{"compound": "a-InGaZnO4 (cooling rate 3 K/ps)", "system": "O atom (bonded to 2 In and 1 Zn at 1.88 to 2.05 Å), no defects, quench #4", "method": "HSE06 on r²SCAN geometries", "remark": "such values missed their lab check; a learned potential made the glass", "quadrupole coupling C_Q of ¹⁷O [MHz]": 5.37}